[HSE06 on r²SCAN geometries] amorphous InGaZnO4, Zn atom (neighbours O at 1.85, 1.89 and 1.93 Å; nearest metal Ga at 3.00 Å; 3.32 Å from the defect) at an O vacancy (charge +2; the missing O was bonded to 1 Ga and 2 Zn; nearest metals Zn at 1.9 Å, Ga at 2.1 Å, Zn at 2.6 Å, Zn at 2.8 Å and Zn at 3.3 Å) (remark: such values missed their lab check; a learned potential made the glass): nuclear quadrupole coupling constant C_Q of ⁶⁷Zn = 46.9 MHz, quadrupolar asymmetry = 0.50